Q: What does HSE06 hybrid DFT give for an Al atom (bonded to 4 N at 1.84 to 2.21 Å; 2.7 Å from the defect's centre; 3.4 Å into the Al0.25Ga0.75N from the interface at the Ga face (0001) of GaN) at an N vacancy (charge +3; 6.1 Å into the Al0.25Ga0.75N from the interface at the Ga face (0001) of GaN) in a stack of Al0.25Ga0.75N/GaN(0001) with the Al0.25Ga0.75N coherently strained to the substrate (remark: one small model of the interface; the alloy is an ordered stand-in)?
A: The q_IAO(Al) in the ground state is 1.11 e.

Task: estimate the RPBE on r2SCAN geometries result for Zr on Ta's site in amorphous Ta4N (mean over sites) (remark: not checked against measurements; a learned potential made the glass; only 1 site gave a value; sites were chosen for an easy hop of the host's atom).
Answer: Em (hop into adjacent Ta vacancy) 0.77 eV and difference in vacancy-mediated diffusion activation energy from Ta self-diffusion, taken as barrier difference less vacancy binding energy -0.98 eV

Q: What does rev-vdW-DF2 give for adsorbed atomic F on Al-terminated Al3Ta(110) precovered with 8.6 × 10¹⁴ C atoms/cm² (supercell area of 1.4 nm²) (remark: the surface itself rearranges; the layer rearranges into a lower form than its reference; an adsorbed state may be short-lived; the layer has a lower arrangement that the search missed; may include a further rebuilding of the surface)?
A: The adsorption-induced work function change is -0.11 eV and the top harmonic vibrational frequency of the adsorbed species is 384 cm⁻¹.

Q: What does r2SCAN+rVV10 give for a single Sb adatom supported on a MoTe2 monolayer sheet (remark: not checked against measurements)?
A: The E_ads (vs. isolated atom, negative = bound) is -0.402 eV.